{"formula": "HfNiRhCu", "sg": "Pmmm", "xc": "r2SCAN meta-GGA", "Fermi-level DOS including spin-orbit effects [per eV per atom]": 0.23, "cohesive energy including spin-orbit coupling [eV per atom]": 5.50}
{"formula": "HfCu2", "sg": "P6/mmm", "xc": "r2SCAN meta-GGA", "ρλ product along the least favorable axis [×10⁻¹⁶ Ω m²]": 14.4}